MnNi2Zn [I4/mmm] by r²SCAN (remark: doubtful: it includes the strain energy of another functional's geometry) => ΔHf -0.26 eV per atom